wurtzite BeO (P63mc), B on Be's site next to a vacancy of Be, charge -1, atom: B with 4 O at 1.42 to 1.55 Å, part of the defect by PBEsol ΔSCF on r2SCAN geometries (remark: such values missed their lab check, which had only other elements) => B 1s core-level binding energy shift relative to substitutional B on the Be site in charge state +1 -1.49 eV
bare Ir(111), B atom (bonded to 3 C, and to 3 Ir of the surface) of intact adsorbed BMe3, coverage 0.98 per nm² by RPBE ΔSCF on r2SCAN+rVV10 geometries (remark: not checked against measurements; at best metastable, as a reacted form is lower) => core-level B 1s binding-energy shift (relative to B bonded to 3 C in gaseous BMe3, after adding the adsorbate-free surface's work function) -1.43 eV
4H-SiC, B–B defect pair (B_{Si}–B_{C}), 4H polytype, charge 0, on the C site with 4 Si at 1.89 Å and the Si site with 4 C at 1.89 to 1.90 Å, atom: B with 3 C at 1.64 to 1.65 Å, part of the defect by HSE06 ΔSCF on r2SCAN geometries (remark: such values missed their lab check, which had only other elements) => B 1s core-level binding energy shift relative to substitutional B on the Si site in charge state -1 1.02 eV
bare hexagonal La2O3(0001), B atom (in B2H6; bonded to 4 H, and to La of the surface) of reacted B2H6 (rearranged), coverage 0.83 per nm² by PBEsol ΔSCF on r2SCAN+rVV10 geometries (remark: not checked against measurements; other products may be lower; a little less sure, as it converged slowly) => B 1s binding energy minus that of B bonded to 4 H and B in gaseous B₂H₆ -3.92 eV
hexagonal BN, H–B defect pair (Hᵢ–B_{N}), at the measured lattice, charge +1, atom: B with 1 H at 1.29 Å, 2 N at 1.40 Å and 1 B at 1.84 Å, bonded to the defect's own B by r2SCAN ΔSCF (remark: such values missed their lab check, which had only other elements; less sure, as charge may have moved towards the hole) => ΔE_B(B 1s) relative to the perfect crystal 1.44 eV, core-hole screening component of the boron 1s XPS chemical shift vs. the defect-free crystal -0.65 eV
hexagonal GaN, Be–B defect pair (Beᵢ–B_{Ga}), charge +2, atom: B with 3 N at 1.45 to 1.55 Å and 1 Be at 1.89 Å, part of the defect by r2SCAN ΔSCF (remark: such values missed their lab check, which had only other elements) => B 1s core-level binding energy shift relative to substitutional B on the Ga site in charge state 0 0.91 eV, initial-state contribution to the B 1s core-level shift relative to substitutional B on the Ga site in charge state 0 0.91 eV, final-state contribution to the B 1s core-level shift relative to B on the Ga site in charge state 0 0.00 eV
bare MgO(100), B atom (bonded to 3 F, and to O of the surface) of intact adsorbed BF3, coverage 0.71 per nm² by PBEsol ΔSCF on r2SCAN+rVV10 geometries (remark: not checked against measurements) => B 1s XPS peak shift in binding energy, referenced to B with 3 bonded F neighbours in BF₃ vapour -4.05 eV
hydroxylated monoclinic HfO₂ (1̄11) facet with 2.3 terminal OH and 2.3 μ-OH groups per nm², B atom (bonded to 3 C, and to O of the surface) of intact adsorbed BMe3, adsorbate coverage of 0.76 per nm² by HSE06 ΔSCF on r2SCAN+rVV10 geometries (remark: not checked against measurements) => core-level B 1s binding-energy shift (relative to B bonded to 3 C in gaseous BMe3) -2.44 eV